Compound	System	Theory	Remark	Dissociation energy into adsorbed 3-atom and 2-atom clusters [eV]
a 5-atom W cluster on bare monoclinic WO3(001)	lowest form found, unreacted with the surface	rev-vdW-DF2	the same calculation in r2SCAN+rVV10 missed its lab check; may include a change of the surface itself; includes a change of depth between the clusters; rests on an intact structure that is metastable against reacting with the surface	0.90